Calculated properties

r2SCAN+rVV10 predicts that W(111) [Im$\bar{3}$m] covered by orthorhombic Pt$_3$Ge$_2$(101), lattice match 2 has a work of separation W$_{sep}$ of 4.25 J/m², a closest atomic contact across the interface of 2.57 Å and a Φ(film) − Φ(substrate) of 0.851 eV.
r2SCAN+rVV10 predicts that orthorhombic GeSe(100) covered by hexagonal CoSn(0001) (remark: this method failed a lab check: work of separation) has a work of separation W$_{sep}$ of 2.09 J/m².